formula & symmetry & method & mean energy of a set of vacancies [eV] \\
\hline
Ni2Cu3Ga8 & R-3m & r2SCAN & 0.35 \\
CaYSi2 & Amm2 & r2SCAN & 1.65 \\
YMgSn2 & I-42m & r2SCAN & 1.11 \\
Fe4AlGe & C2/m & r2SCAN & 1.06 \\
Sr3Zn2Ga & C2/c & r2SCAN & 1.11 \\
YNiZn & P-62m & r2SCAN & 0.97 \\
NaCl-type yttrium bismuthide & - & r2SCAN & 2.61 \\
HfCrAl6 & P4/mmm & r2SCAN & 1.47 \\
Rh4GaSi3 & Pm & r2SCAN & 1.71 \\
ScMg2Zn & F-43m & r2SCAN & 0.26 \\
Sr2CuGa3 & Fmmm & r2SCAN & 1.48 \\
LaMg4Al2 & Cmmm & r2SCAN & 1.25 \\
Ni2Si3 & P63/mmc & r2SCAN & 1.68 \\
Al (aluminum) & Fm-3m & r2SCAN & 0.74 \\
Y2Ga3Si & Pmm2 & r2SCAN & 1.32 \\
L12 hafnium trialuminide & - & r2SCAN & 0.65 \\